A random solid solution of Sr0.25Ba0.75Cu2O2 (I4_1/amd) was studied in HSE06 hybrid DFT, where its calculated energy gap equals 2.71 eV.
A random solid solution of Cu2ZnSi0.375Ge0.625S4 (Pmn2_1) was studied in HSE06 hybrid DFT, where its calculated energy gap equals 2.01 eV.